DFT results

1. hexagonal Ti (P6₃/mmc), tantalum on the titanium site at the prism-plane a-type edge dislocation, dislocation with 1/3⟨11-20⟩ Burgers vector on the (11̄00) slip plane, line sense along [0001], supercell length 9.2 Å per defect along the line: PBEsol nearest-neighbor distance of Ta at the dislocation core 2.64 Å, Löwdin atomic charge of Ta at the dislocation core -0.29 e, separation between the most favourable binding site and the centre of the dislocation core 3.9 Å, excess Voronoi volume of its most stable site in the clean dislocation core -1.6 %
2. interstitial metal atom, Ta, in a-SiN:H with hydrogen concentration of 20 at.%, in the 0 charge state, mean over the most stable site of each cell: r2SCAN (remark: this method missed its lab check; the glass is a bond-switching model) minimum interatomic distance to Ta 1.78 Å